Computed values

We ran EAM (force field) on the (110) surface of TiPt₂Al (space group P4/mmm, tetragonal) (film 4.0 angstroms in thickness) and found that its surface energy is 1.78 J/m2.
We ran GGA-PBEsol on Hf₂WSi₂ (space group P4/mbm, tetragonal) and found that its density of states within about 0.2 eV of the Fermi level is 0.288 states/eV per atom.
We ran r²SCAN on V₇Ru₅ (space group Cmmm, orthorhombic) and found that its energy of formation is -0.35 eV/atom.
When a (001) film of Nb8Pd (about 14 Å thick ({110} on the underlying cubic axes), with Zr for the outermost Nb) is calculated with MS-B86bl, the work function is 4.23 eV.